Calculated properties

InGa₂BN₄ [Pm] was studied in r²SCAN, where its mean distance between the N site and its first-shell neighbors equals 1.867 angstrom.